Simulation summary

We ran HSE06@PBE on the (10-10) wurtzite ZnSe surface (t_film = 10.5 Å) and found that its computed minimum direct band gap is 2.693 eV. In experiments on bulk ZnSe (wurtzite, P63mc), the band gap is 2.8 eV.